First-principles data

formula & space group & system & method & result \\
\hline
Hf2Mn4Al3 & P-3m1 & spins ferromagnetic & WC & density of states within about 0.4 eV of the Fermi energy 0.745 states/eV per atom; spin polarisation of the electronic states near the Fermi level -57.42 %; maximum local spin moment 1.396 μB \\
MoPt3 & P63/mmc & - & r²SCAN & density of states within about 0.2 eV of the Fermi energy 0.677 states/eV per atom \\